Simulation summary

| formula | method | valence-band edge of Ca₂Sn above that of TaON [eV] | conduction-band edge of Ca₂Sn above that of TaON [eV] |
|---|---|---|---|
| monoclinic tantalum oxynitride (100) with an orthorhombic dicalcium stannide (001) overlayer | r2SCAN+rVV10 with HSE06 band edges | 2.84 | 0.138 |